Simulation summary

- [Co(C$_{3}$H$_{4}$N$_{2}$)(OH)(H$_{2}$O)$_{4}$]²⁺(aq), octahedral, singlet, ligand bound by 1 ring N, protonated at ring N; ligand, in any protonation state: imidazole: B3LYP-D4/C-PCM with 12 explicit outer waters average Co–N(ring) bond length 1.908 angstrom, d$_{avg}$(Co–OH) 1.884 angstrom, average Co–OH₂ bond length 1.946 angstrom, number of solute–outer water hydrogen bonds with the solute as donor 9, number of hydrogen bonds accepted from outer-sphere water molecules 3